Computed values

crystal	symmetry	system	functional	remark	highest optical phonon frequency at Γ [cm⁻¹]
BaAg2SiS4	I222, #23	on the lattice of BaAg2SiSe4	DFT-PBEsol	without LO-TO splitting	459
Hg3SSe2	P31m	-	DFT-PBEsol	without LO-TO splitting	257
Zn3InSnSe2	R-3m, #166	-	PET-OMat-S (machine-learned potential)	without LO-TO splitting	184
CsNCO	R3m, #160	-	MACE-MPA-0 (machine-learned potential)	without LO-TO splitting	2082
BeLi2Br4	I-42m, #121	-	DFT-r2SCAN	without LO-TO splitting	479
moncheite (PtTe2)	-	-2.4% biaxial strain in the (0001) plane, other dimensions held	rev-vdW-DF2	without LO-TO splitting	176
Pb6SSe4Te	P3m1, #156	-	DFT-r2SCAN	without LO-TO splitting	205
CuAu-type MgIn	-	-	DFT-HSE06	without LO-TO splitting	197
ZnSbSe2S	P-1, #2	-	rVV10	without LO-TO splitting	324
Rb2AgAlI6	Fm-3m, #225	-	DFT-PBEsol	without LO-TO splitting	225
L12 PtAu3	Pm-3m, #221	-	DFT-PBEsol	without LO-TO splitting	163
In3GaAl2N6	P3m1, #156	-2.4% biaxial strain in the (0001) plane	DFT-HSE06	without LO-TO splitting	836
MgHgTh2N4	Pmm2, #25	-	DFT-r2SCAN	without LO-TO splitting	563
HfAu2Cu	P4/mmm, #123	on the lattice of TaAu2Cu	DFT-r2SCAN	without LO-TO splitting	196
MAX-phase Ta2GaC	-	+2.4% uniaxial strain along [1-100]	MACE-MPA-0 (machine-learned potential)	without LO-TO splitting	551
BeCu2Cl4	I-42m, #121	-	HSE03	without LO-TO splitting	537
full-Heusler MnRu2Sb	-	-	DFT-HSE06	without LO-TO splitting	243
BaCd4La	F-43m, #216	-	PET-OMat-S (machine-learned potential)	without LO-TO splitting	132
Ga5PAs4	I-4m2	-	GFN1-xTB (tight binding)	without LO-TO splitting	313
Au4Ni3	I4/mmm, #139	-	EAM (force field)	without LO-TO splitting	230
Al2Zr2O7	Fd-3m	-	MACE-MPA-0 (machine-learned potential)	without LO-TO splitting	744
Mg3STe2	P-3m1, #164	-	DFT-HSE06	without LO-TO splitting	309
CsLaTl2I6	R3	-	SevenNet-0 (machine-learned potential)	without LO-TO splitting	109
TaNbCo3Ag	R3m, #160	-	SevenNet-l3i5 (machine-learned potential)	without LO-TO splitting	353